DFT results

Random substitution of nickel by palladium in nickel monoaluminide (NiAl) in Pm3̄m (12% of Ni sites, equivalent to 6.1 per 100 total lattice sites) was studied in GGA-PBEsol, where its d_min(Pd–Pd) equals 2.89 angstrom, its minimum Pd–Ni nearest-neighbor distance equals 2.83 angstrom, its minimum Pd–Al nearest-neighbor distance equals 2.50 angstrom, its d_min(Ni–Ni) equals 2.80 angstrom, its minimum Ni–Al nearest-neighbor distance equals 2.43 angstrom and its d_min(Al–Al) equals 2.73 angstrom.